Calculated properties

ferroelectric Pca2_1 Hf0.5Zr0.5O2(001) film sandwiched between W(110) electrodes under short-circuit conditions, 8 cation planes thick, ordered alloy, bcc W strained to fit the film, abrupt single-domain model, polarization counted from cubic fluorite, with Al in place of all the outermost cations and 1/2 O removed for each outermost cation at its top interface by r²SCAN+rVV10 (remark: not checked against measurements) => average electron barrier of the two contacts, poled up minus poled down -0.67 eV, [E(P↑) − E(P↓)]/A -0.42 J/m2, top-electrode bias that makes the up and down polarization states degenerate, to first order 0.40 V